Simulation summary

crystal, space group, case, theory, work function φ [eV]
TiMo7, P4/mmm, (312) surface, r2SCAN meta-GGA, 3.96
rhombohedral Ti3N2 (11-26), R-3c, -, DFT (PBEsol), 3.29
cubic IrIn (1 1 0), Pm-3m, -, r2SCAN meta-GGA, 4.81
tetragonal Sc2Ni2Zn (3 1 0), P4/m, nonmagnetic calculation, r2SCAN meta-GGA, 3.55
tetragonal Pt5ZnP (1 1 3), P4/mmm, -, r2SCAN meta-GGA, 5.30
tetragonal CaAg2Ge2 (1 0 1), I4/mmm, -, r2SCAN meta-GGA, 2.99
orthorhombic Ca3Mg4In4 (1 2 1), Immm, -, r2SCAN meta-GGA, 3.69
CaAg6Ge2, P4/mmm, (113) surface, r2SCAN+rVV10, 4.16
orthorhombic YCo3Ni2 (0 4 1), Cmmm, -, r2SCAN meta-GGA, 3.87
monoclinic Bi3SbTe2 (1 3 0), C2/c, -, r2SCAN+rVV10, 4.19
tetragonal LuPt2Si2 (1 0 1), I4/mmm, -, r2SCAN meta-GGA, 3.73
cubic Mn3Si (trimanganese silicide), Fm-3m, (1 1 0) surface, r2SCAN meta-GGA, 4.74